First-principles data

| Formula | Functional | Remark | E_step − E_terrace (adatom at the lower step edge) [eV] |
|---|---|---|---|
| isolated Hf adatom at a close-packed step edge of Ta(110) | r²SCAN+rVV10 | the program warned about an electronic state; the slab's magnetism may be an artefact | -1.254 |
| single Co adatom at an A step (with a square microfacet) of Ag(111) | r²SCAN+rVV10 | - | -0.717 |
| single Ir adatom at an A step (with a square microfacet) of Au(111) | r²SCAN+rVV10 | the adatom is metastable, as it's lower once it enters or rearranges the surface | -1.347 |
| a single Ni adatom at a B step (with a triangular microfacet) of Al(111) | DFT (PBEsol) | the adatom is metastable, as it's lower once it enters or rearranges the surface | -1.092 |
| Ta/Ir(111) (single adatom, B step, triangular microfacet) | r²SCAN+rVV10 | the program warned about an electronic state | -1.096 |
| a single Ag adatom at an A step (with a square microfacet) of Cu(111) | DFT (PBEsol) | - | -0.514 |
| isolated Zr adatom at a close-packed step edge of Mo(110) | DFT (PBEsol) | - | -1.043 |
| single Hf adatom at an A step (with a square microfacet) of Co(0001) | RPBE | - | -0.696 |
| Zn/Hf(0001) (single adatom, B step, triangular microfacet) | RPBE | the program warned about an electronic state | -0.303 |
| a single Au adatom at a B step (with a triangular microfacet) of Ti(0001) | DFT (PBEsol) | - | -0.221 |
| isolated Bi adatom at a close-packed step edge of Pt(100) | DFT (PBEsol) | - | 0.021 |
| a single Co adatom at an A step (with a square microfacet) of Mg(0001) | RPBE | the adatom is metastable, as it's lower once it enters or rearranges the surface | -0.824 |